DFT results

DFT (r2SCAN) run on amorphous InGaZnO4, O atom (bonded to 2 In and 1 Ga; 3.06 Å from the defect) at an O vacancy with one H 3.5 Å away (charge -1; as H on metal; the missing O was bonded to 3 In and 1 Ga; the metals nearest to the vacant site are In at 1.6 Å, In at 1.8 Å, In at 2.2 Å, Zn at 3.5 Å and Ga at 3.6 Å) (remark: such values missed their lab check; a learned potential made the glass; metals trap two of the electrons, and in HSE06 such forms are almost never as stable as charge +1) finished: C_Q(¹⁷O) = 4.49 MHz, electric field gradient asymmetry parameter = 0.42
HSE06 on r2SCAN geometries run on amorphous In-Ga oxide (In:Ga = 3:1), O atom (bonded to 3 In and 1 Ga; 2.78 Å from the defect) at interstitial H (charge +1; as a hydroxyl; nearest metals Ga at 2.4 Å, In at 2.6 Å, In at 2.7 Å, In at 2.9 Å and In at 3.1 Å) (remark: such values missed their lab check; a learned potential made the glass) finished: C_Q(¹⁷O) = -2.95 MHz
HSE06 on r2SCAN geometries run on amorphous indium gallium zinc oxide with an atomic ratio of In:Ga:Zn = 1:3:2, O atom (bonded to 1 In, 1 Ga and 1 Zn; 2.84 Å from the defect) at an O vacancy (charge 0; the missing O was bonded to 2 In, 1 Ga and 1 Zn; nearest metals In at 1.8 Å, Zn at 1.9 Å, In at 2.3 Å, Zn at 3.2 Å and Ga at 3.2 Å) (remark: such values missed their lab check; a learned potential made the glass; includes a lasting rearrangement of the glass) finished: C_Q(¹⁷O) = 3.96 MHz
DFT (r2SCAN) run on amorphous indium gallium zinc oxide with an atomic ratio of In:Ga:Zn = 2:3:1, O atom (bonded to 1 In, 1 Ga and 2 Zn; 3.53 Å from the defect) at interstitial H (charge +1; as a hydroxyl; nearest metals Ga at 2.5 Å, In at 2.6 Å, Ga at 2.7 Å, In at 2.9 Å and Ga at 2.9 Å) (remark: such values missed their lab check; a learned potential made the glass) finished: C_Q(¹⁷O) = 2.12 MHz, electric field gradient asymmetry parameter = 0.45
HSE06 on r2SCAN geometries run on amorphous indium gallium zinc oxide with an atomic ratio of In:Ga:Zn = 5:1:3, O atom (bonded to 2 In and 2 Zn; 2.70 Å from the defect) at interstitial H (charge -1; as H on metal; nearest metals In at 1.8 Å, In at 1.9 Å, Zn at 2.7 Å, Zn at 3.4 Å and In at 3.4 Å) (remark: such values missed their lab check; a learned potential made the glass; usually not the lowest form at this charge; includes a lasting rearrangement of the glass) finished: C_Q(¹⁷O) = 2.93 MHz
LAK on r2SCAN geometries run on amorphous Ga-Zn oxide (Ga:Zn = 1:5), O atom (bonded to 4 Zn; 3.17 Å from the defect) at an O vacancy (charge 0; the missing O was bonded to 1 Ga and 3 Zn; nearest metals Zn at 1.4 Å, Zn at 1.8 Å, Zn at 1.9 Å, Ga at 3.0 Å and Zn at 3.4 Å) (remark: such values missed their lab check; a learned potential made the glass; includes a lasting rearrangement of the glass) finished: C_Q(¹⁷O) = -1.48 MHz
LAK on r2SCAN geometries run on amorphous indium gallium zinc oxide with an atomic ratio of In:Ga:Zn = 1:1:2, O atom (bonded to 1 In and 2 Ga; 3.69 Å from the defect) at an O vacancy with one H 4.8 Å away (charge -1; as H on metal; the missing O was bonded to 1 In and 2 Zn; the metals nearest to the vacant site are In at 1.4 Å, Zn at 2.0 Å, Zn at 2.5 Å, Zn at 3.1 Å and Zn at 3.3 Å) (remark: such values missed their lab check; a learned potential made the glass; metals trap two of the electrons, and in HSE06 such forms are almost never as stable as charge +1) finished: C_Q(¹⁷O) = 4.71 MHz
LAK on r2SCAN geometries run on amorphous ternary oxide containing indium and gallium in a mole ratio of 2 to 1, O atom (bonded to 4 In at 2.14 to 2.25 Å), quenched, defect-free, sample ID 6 (remark: such values missed their lab check; a learned potential made the glass; the sign means little, as η is near 1) finished: C_Q(¹⁷O) = -1.68 MHz
DFT (r2SCAN) run on amorphous ternary oxide containing indium and gallium in a mole ratio of 1 to 5, O atom (bonded to 3 Ga; 2.48 Å from the defect) at an O vacancy (charge +2; the missing O was bonded to 3 Ga; nearest metals Ga at 1.7 Å, Ga at 2.1 Å, Ga at 2.2 Å, Ga at 2.5 Å and Ga at 3.3 Å) (remark: such values missed their lab check; a learned potential made the glass) finished: C_Q(¹⁷O) = 3.84 MHz, electric field gradient asymmetry parameter = 0.85
HSE06 on r2SCAN geometries run on amorphous indium gallium zinc oxide with an atomic ratio of In:Ga:Zn = 1:3:6, O atom (neighbours Ga at 1.85 Å (which has 4 O), Ga at 1.86 Å (4 O), Zn at 1.95 Å (4 O); 3.64 Å from the defect) at an O vacancy holding two H (charge 0; as two H on metals; the missing O was bonded to 1 Ga and 3 Zn; nearest metals Ga at 1.6 Å, Zn at 2.1 Å, Zn at 2.2 Å, Zn at 2.7 Å and Zn at 3.4 Å) (remark: such values missed their lab check; a learned potential made the glass) finished: C_Q(¹⁷O) = 6.13 MHz, electric field gradient asymmetry parameter = 0.23
DFT (r2SCAN) run on amorphous ternary oxide containing gallium and zinc in a mole ratio of 1 to 2, O atom (bonded to 1 Ga and 3 Zn; to 1 Ga and 2 Zn without the defect; 3.96 Å from the defect) at interstitial H (charge -1; as a hydroxyl; nearest metals Zn at 2.2 Å, Zn at 2.4 Å, Zn at 2.5 Å, Zn at 2.6 Å and Zn at 2.7 Å) (remark: such values missed their lab check; a learned potential made the glass; metals trap two of the electrons, and in HSE06 such forms are almost never as stable as charge +1; includes a lasting rearrangement of the glass) finished: C_Q(¹⁷O) = -3.22 MHz, electric field gradient asymmetry parameter = 0.46
HSE06 on r2SCAN geometries run on amorphous In-Ga-Zn oxide (In:Ga:Zn = 1:4:1), O atom (bonded to 3 Ga; 2.96 Å from the defect) at an O vacancy (charge +2; the missing O was bonded to 2 Ga and 2 Zn; nearest metals Ga at 2.0 Å, Zn at 2.4 Å, Ga at 2.8 Å, Zn at 2.9 Å and Zn at 3.3 Å) (remark: such values missed their lab check; a learned potential made the glass) finished: C_Q(¹⁷O) = 5.40 MHz
HSE06 on r2SCAN geometries run on amorphous indium gallium zinc oxide with an atomic ratio of In:Ga:Zn = 4:1:1, O atom (bonded to 2 In and 1 Ga; 2.68 Å from the defect) at interstitial H (charge -1; as H on metal; nearest metals Ga at 1.6 Å, Zn at 1.8 Å, In at 2.5 Å, Zn at 2.7 Å and Ga at 3.1 Å) (remark: such values missed their lab check; a learned potential made the glass; usually not the lowest form at this charge; includes a lasting rearrangement of the glass) finished: C_Q(¹⁷O) = 5.98 MHz
r2SCAN with semicore states run on amorphous Ga-Zn oxide (Ga:Zn = 1:1), O atom (bonded to 2 Ga and 1 Zn at 1.84 to 1.99 Å) (the lower in coupling of 2 such), defect-free, quenched sample 6 (remark: such values missed their lab check; a learned potential made the glass) finished: C_Q(¹⁷O) = 5.09 MHz
LAK on r2SCAN geometries run on amorphous In-Ga-Zn oxide (In:Ga:Zn = 10:1:1), O atom (bonded to 4 In at 2.09 to 2.27 Å), defect-free, quenched sample 7 (remark: such values missed their lab check; a learned potential made the glass) finished: C_Q(¹⁷O) = 2.36 MHz
DFT (r2SCAN) run on amorphous Ga-Zn oxide (Ga:Zn = 5:1), O atom (bonded to 3 Ga and 1 Zn; 2.55 Å from the defect) at an O vacancy with one H 2.9 Å away (charge -1; as H on metal; the missing O was bonded to 3 Ga; the metals nearest to the vacant site are Ga at 1.5 Å, Ga at 1.6 Å, Ga at 2.1 Å, Ga at 3.1 Å and Ga at 3.5 Å) (remark: such values missed their lab check; a learned potential made the glass; metals trap two of the electrons) finished: C_Q(¹⁷O) = 2.25 MHz, electric field gradient asymmetry parameter = 0.51
HSE06 on r2SCAN geometries run on amorphous indium gallium zinc oxide with an atomic ratio of In:Ga:Zn = 3:1:1, O atom (bonded to 2 In and 1 Ga; 2.96 Å from the defect) at an O vacancy (charge 0; the missing O was bonded to 3 In and 1 Zn; nearest metals In at 2.0 Å, In at 2.1 Å, Zn at 2.5 Å, In at 2.7 Å and Zn at 2.9 Å) (remark: such values missed their lab check; a learned potential made the glass; it may ionize in a larger cell; the sign means little, as η is near 1) finished: C_Q(¹⁷O) = 3.92 MHz
DFT (r2SCAN) run on amorphous In-Zn oxide (In:Zn = 5:1), O atom (bonded to 3 In and 1 Zn; 3.04 Å from the defect) at an O vacancy holding one H (charge +1; as H on metal; the missing O was bonded to 3 In; nearest metals In at 2.0 Å, In at 2.0 Å, In at 2.2 Å, Zn at 3.3 Å and In at 3.6 Å) (remark: such values missed their lab check; a learned potential made the glass) finished: C_Q(¹⁷O) = -3.29 MHz, electric field gradient asymmetry parameter = 0.44
r2SCAN with semicore states run on amorphous In-Ga-Zn oxide (In:Ga:Zn = 1:2:1), O atom (bonded to 1 In, 1 Ga and 1 Zn at 1.84 to 2.06 Å), defect-free, quenched sample 8 (remark: such values missed their lab check; a learned potential made the glass) finished: C_Q(¹⁷O) = 5.22 MHz
LAK on r2SCAN geometries run on amorphous ternary oxide containing indium and zinc in a mole ratio of 1 to 2, O atom (bonded to 4 Zn at 1.94 to 2.25 Å), quenched, defect-free, sample ID 4 (remark: such values missed their lab check; a learned potential made the glass) finished: C_Q(¹⁷O) = 2.30 MHz
LAK on r2SCAN geometries run on amorphous ternary oxide containing indium and zinc in a mole ratio of 2 to 1, O atom (bonded to 3 In and 1 Zn; 2.94 Å from the defect) at an O vacancy (charge +2; the missing O was bonded to 3 In; nearest metals In at 2.1 Å, In at 2.5 Å, In at 2.8 Å, Zn at 3.0 Å and Zn at 3.3 Å) (remark: such values missed their lab check; a learned potential made the glass; includes a lasting rearrangement of the glass) finished: C_Q(¹⁷O) = -1.20 MHz
LAK on r2SCAN geometries run on amorphous In-Zn oxide (In:Zn = 1:3), O atom (bonded to 2 In and 3 Zn; 3.40 Å from the defect) at an O vacancy (charge 0; the missing O was bonded to 1 In and 3 Zn; nearest metals Zn at 1.6 Å, Zn at 1.8 Å, Zn at 1.8 Å, In at 2.6 Å and Zn at 3.1 Å) (remark: such values missed their lab check; a learned potential made the glass) finished: C_Q(¹⁷O) = -1.77 MHz
DFT (r2SCAN) run on amorphous indium gallium zinc oxide with an atomic ratio of In:Ga:Zn = 2:1:3, O atom (bonded to 4 Zn; 3.29 Å from the defect) at interstitial H (charge -1; as a hydroxyl; nearest metals Zn at 2.3 Å, In at 2.5 Å, Zn at 2.6 Å, In at 2.8 Å and In at 2.8 Å) (remark: such values missed their lab check; a learned potential made the glass; it may ionize in a larger cell; metals trap two of the electrons, and in HSE06 such forms are almost never as stable as charge +1) finished: C_Q(¹⁷O) = -2.81 MHz, electric field gradient asymmetry parameter = 0.84
LAK on r2SCAN geometries run on amorphous In-Ga oxide (In:Ga = 1:2), O atom (bonded to 2 In and 2 Ga at 1.90 to 2.29 Å), defect-free, quenched sample 3 (remark: such values missed their lab check; a learned potential made the glass; the sign means little, as η is near 1) finished: C_Q(¹⁷O) = -2.59 MHz